Simulation summary

PBEsol on HSE06 geometries run on bixbyite indium sesquioxide, Co incorporated on the In sublattice, charge 0, spin 2, on the In site with 6 O at a mean 2.18 Å, about S6 symmetry, nucleus: In with 6 O at 2.13 to 2.23 Å, 3.31 Å from the atom with the most spin, mean of 6 alike (remark: the isotropic part lacks core polarization) finished: A_iso(¹¹⁵In) = -2.09 MHz, axial component of the ¹¹⁵In hyperfine tensor, (A∥ − a_iso)/2 = 0.77 MHz
DD-PBE0 on HSE06 geometries run on InGaZnO4 (P2/m), Cr on Ga's site, Ga and Zn ordered in rows, charge +2, spin 1/2, about Cs symmetry, nucleus: In with 6 O at 2.14 to 2.40 Å, 3.61 Å from the atom with the most spin (remark: the isotropic part lacks core polarization) finished: A_iso(¹¹⁵In) = 14.3 MHz, axial component of the ¹¹⁵In hyperfine tensor, (A∥ − a_iso)/2 = 0.25 MHz
PBEsol on HSE06 geometries run on zinc-blende InP (F-43m), vacancy of In next to a vacancy of P, charge -1, spin 1/2, about C3v symmetry, nucleus: In with 4 P at 2.56 to 2.58 Å, 4.01 Å from the atom with the most spin, mean of 6 alike (remark: this charge is never the stable one; the isotropic part lacks core polarization) finished: A_iso(¹¹⁵In) = 39.1 MHz, axial component of the ¹¹⁵In hyperfine tensor, (A∥ − a_iso)/2 = 2.31 MHz